Calculated properties

Crystal & Symmetry & Case & Theory & Remark & Result \\
\hline
Na2SrTeI2 & P4/nmm & (001) surface & band alignment (HSE06, as a correction to r2SCAN+rVV10) & - & lowest carrier injection barrier from InP calculated with the HSE06 hybrid functional -0.50 eV; E$_v$(InP) − E$_v$ (HSE06, lowest-energy facet) -0.50 eV; ΔE$_c$ relative to InP (HSE06, most stable surface) 1.89 eV \\
Gd3NbO7 & Cmcm & (011) surface & band alignment (HSE06, as a correction to r2SCAN+rVV10) & the crystal distorts in a learned potential & lowest carrier injection barrier from InP calculated with the HSE06 hybrid functional 1.41 eV; E$_v$(InP) − E$_v$ (HSE06, lowest-energy facet) 1.41 eV; ΔE$_c$ relative to InP (HSE06, most stable surface) 1.47 eV \\
NaAgSc2O4 & P63/mmc & (10-10) surface & band alignment (HSE06, as a correction to r2SCAN+rVV10) & - & lowest carrier injection barrier from InP calculated with the HSE06 hybrid functional 0.66 eV; E$_v$(InP) − E$_v$ (HSE06, lowest-energy facet) 0.66 eV; ΔE$_c$ relative to InP (HSE06, most stable surface) 2.13 eV \\
GaO$_2$H$_2$F(100) & P-1, no. 2 & - & band alignment (HSE06, as a correction to r2SCAN+rVV10) & about 0.6 eV more on a face of like energy & lowest carrier injection barrier from InP calculated with the HSE06 hybrid functional 0.00 eV; ΔE$_c$ relative to InP (HSE06, most stable surface) 0.00 eV \\